r2SCAN+rVV10 predicts that CsSbSe2 in No. 14 (gap: HSE06, wavelength: 589, thickness: 500) has a calculated EP at the smallest direct gap of 0.00 eV.
r2SCAN+rVV10 gives VAgTl2S4 in No. 70 (gap: HSE06, wavelength: 589, thickness: 500) a calculated EP at the smallest direct gap of 0.11 eV.